Calculated properties

According to ωB97X-D3(BJ), gaseous AlMe2(NMe3) (name: dimethyl(trimethylamine)aluminium) has a distance between the central Al atom and a coordinating C atom of 1.987 Å, an Al–N distance of 2.098 Å, an angle C-Al-C of 114 degrees and a C–Al–N angle of 102 degrees.
According to detailed balance with unit sticking on rev-vdW-DF2, HF adsorbed on the (10-12) facet of NbSi2 with Si as the terminating layer (remark: this method missed its lab check on binding energies) has a desorption rate constant at 200 °C, log10(k/s⁻¹) of 11.9, a desorption rate constant at 300 °C, log10(k/s⁻¹) of 12.2 and a desorption rate constant at 400 °C, log10(k/s⁻¹) of 12.4.
According to RPBE ΔSCF on r²SCAN+rVV10 geometries, an N atom (bonded to 3 H, and to Ru of the surface) of intact adsorbed NH3 on (2×2)-O_hcp/Ru(0001) at θ_O = 0.25 (adsorbed at an areal density of 0.99/nm²) (remark: not checked against measurements) has a N 1s BE shift from N with 3 bonded H neighbors in NH3 vapor (WF of the adsorbate-free surface added) of -0.37 eV.
At the DD-PBE0 level, nitrogen substituting for oxygen in amorphous indium gallium zinc oxide (In:Ga:Zn = 5:1:3) (first shell of the O site before the defect is introduced: Ga at 1.85 Å, Zn at 1.94 and 1.95 Å) (remark: a learned potential made the glass; not checked against measurements, and a related check on crystals missed; a single hole may be bound too weakly; one site in one model) shows a U_eff of 0.02 eV.
According to HSE, substitutional boron on the gallium site in hexagonal GaN (charge +1, spin 1/2, about C3v symmetry, nucleus: Ga with 4 N at 1.95 Å, 2.96 Å from the atom with the most spin) (remark: the isotropic part lacks core polarization) has a principal value of A(⁶⁹Ga) closest to zero of -4.83 MHz, an intermediate-magnitude principal value of the ⁶⁹Ga hyperfine tensor of -5.81 MHz and a largest-magnitude principal value of the ⁶⁹Ga hyperfine tensor of -5.81 MHz.
At the HSE level, vanadium (V, which isn't a vacancy) on In's site in ZnInGaO4 [R3m] (remark: this method missed its lab check on levels) shows a full width at half maximum of the emission band at 300 K for hole capture at charge 0 of 0.64 eV.
At the rev-vdW-DF2 with spin-orbit coupling level, a 5-layer stack of BN in Ab Ca Bc Ca Ac stacking (stacking written from the bottom layer up, anion sites capitalized) (remark: not checked against measurements) shows an average electrostatic potential at the atoms of layer 2 relative to those of layer 1 (layers numbered from the bottom) of -108.1 mV, an average electrostatic potential at the atoms of layer 3 relative to those of layer 2 (layers numbered from the bottom) of -135.0 mV, an average electrostatic potential at the atoms of layer 4 relative to those of layer 3 (layers numbered from the bottom) of 132.9 mV and an average electrostatic potential at the atoms of layer 5 relative to those of layer 4 (layers numbered from the bottom) of -24.2 mV.
At the r²SCAN+rVV10 level, AlHMe2 adsorbed on α-quartz SiO2(0001) with 9.7 geminal silanols per nm² (undissociated, 0.70 molecules/nm²) shows a q_ads (Bader, net) of 0.10 e and a VL shift upon adsorption of 0.29 eV.